DFT results

When a Ga atom (bonded to 4 O; 2.75 Å from the defect) at an O vacancy holding two H (charge 0; as two H on metals; the missing O was bonded to 1 In, 1 Ga and 1 Zn; nearest metals Ga at 1.9 Å, Zn at 2.3 Å, In at 2.5 Å, Ga at 2.8 Å and Ga at 3.1 Å) in InGaZnO4 with an amorphous structure is calculated with r2SCAN (remark: such values missed their lab check; a learned potential made the glass; includes a lasting rearrangement of the glass), the quadrupole coupling C_Q of ⁷¹Ga is -17.2 MHz and the field-gradient asymmetry η is 0.57.

We ran HSE06 on r2SCAN geometries on a Ga atom (bonded to 6 O; 2.38 Å from the defect) at interstitial H (charge -1; as a hydroxyl; nearest metals Ga at 2.4 Å, Zn at 2.6 Å, In at 2.7 Å, Ga at 2.8 Å and In at 2.9 Å) in amorphous mixed oxide of indium, gallium and zinc in the atomic proportions 3:2:1 (remark: such values missed their lab check; a learned potential made the glass; it may ionize in a larger cell; metals trap two of the electrons, and in HSE06 such forms are almost never as stable as charge +1) and found that its quadrupole coupling C_Q of ⁷¹Ga is 12.0 MHz.

When a Ga atom (bonded to 5 O; 2.41 Å from the defect) at interstitial H (charge -1; as a hydroxyl; nearest metals Ga at 2.4 Å, Ga at 2.4 Å, Ga at 2.8 Å, Ga at 3.2 Å and Ga at 3.4 Å) in amorphous Ga2O3 is calculated with r2SCAN (remark: such values missed their lab check; a learned potential made the glass; metals trap two of the electrons, and in HSE06 such forms are almost never as stable as charge +1; includes a lasting rearrangement of the glass), the quadrupole coupling C_Q of ⁷¹Ga is 5.7 MHz and the field-gradient asymmetry η is 0.30.

We ran r2SCAN on a Ga atom (bonded to 4 O; 3.97 Å from the defect) at interstitial H (charge +1; as a hydroxyl; nearest metals Ga at 2.4 Å, Zn at 2.5 Å, Ga at 3.2 Å, In at 3.3 Å and In at 3.6 Å) in amorphous In-Ga-Zn oxide (In:Ga:Zn = 1:1:2) (remark: such values missed their lab check; a learned potential made the glass) and found that its quadrupole coupling C_Q of ⁷¹Ga is 6.4 MHz and its field-gradient asymmetry η is 0.79.

When a Ga atom (bonded to 4 O; 3.68 Å from the defect) at an O vacancy (charge +2; the missing O was bonded to 2 In and 1 Ga; nearest metals In at 2.3 Å, In at 2.3 Å, Ga at 2.4 Å, Zn at 2.6 Å and Zn at 3.4 Å) in amorphous mixed oxide of indium, gallium and zinc in the atomic proportions 4:2:3 is calculated with HSE06 on r2SCAN geometries (remark: such values missed their lab check; a learned potential made the glass), the quadrupole coupling C_Q of ⁷¹Ga is 13.6 MHz.

We ran HSE06 on r2SCAN geometries on a Ga atom (bonded to 6 O at 1.94 to 2.20 Å) in amorphous In-Ga-Zn oxide (In:Ga:Zn = 5:1:3) (defect-free, quenched sample 4) (remark: such values missed their lab check; a learned potential made the glass) and found that its quadrupole coupling C_Q of ⁷¹Ga is 15.2 MHz.

When a Ga atom (neighbours O at 1.81, 1.81, 1.83 and 1.94 Å; nearest metal Zn at 2.79 Å; 2.73 Å from the defect) at an O vacancy (charge +2; the missing O was bonded to 2 Ga and 1 Zn; nearest metals Zn at 1.6 Å, Ga at 2.4 Å, Ga at 2.7 Å, Zn at 3.5 Å and Ga at 3.5 Å) in amorphous In-Ga-Zn oxide (In:Ga:Zn = 2:3:1) is calculated with LAK on r2SCAN geometries (remark: such values missed their lab check; a learned potential made the glass), the quadrupole coupling C_Q of ⁷¹Ga is 24.7 MHz and the field-gradient asymmetry η is 0.54.

We ran HSE06 on r2SCAN geometries on a Ga atom (bonded to 4 O; 3.93 Å from the defect) at interstitial H (charge -1; as H on metal; nearest metals Zn at 1.7 Å, In at 2.0 Å, In at 2.6 Å, Zn at 3.0 Å and Ga at 3.1 Å) in amorphous mixed oxide of indium, gallium and zinc in the atomic proportions 1:2:1 (remark: such values missed their lab check; a learned potential made the glass; usually not the lowest form at this charge) and found that its quadrupole coupling C_Q of ⁷¹Ga is 21.2 MHz.

We ran HSE06 on r2SCAN geometries on a Ga atom (bonded to 4 O; 2.86 Å from the defect) at interstitial H (charge +1; as a hydroxyl; nearest metals Zn at 2.3 Å, Zn at 2.5 Å, In at 2.7 Å, Ga at 2.9 Å and Ga at 3.0 Å) in amorphous In-Ga-Zn oxide (In:Ga:Zn = 2:2:1) (remark: such values missed their lab check; a learned potential made the glass; includes a lasting rearrangement of the glass) and found that its quadrupole coupling C_Q of ⁷¹Ga is 22.3 MHz.

We ran r2SCAN with semicore states on a Ga atom (bonded to 4 O at 1.80 to 1.87 Å) (the higher in coupling of 2 such) in amorphous mixed oxide of indium, gallium and zinc in the atomic proportions 1:3:2 (defect-free, quenched sample 7) (remark: such values missed their lab check; a learned potential made the glass) and found that its quadrupole coupling C_Q of ⁷¹Ga is 18.9 MHz.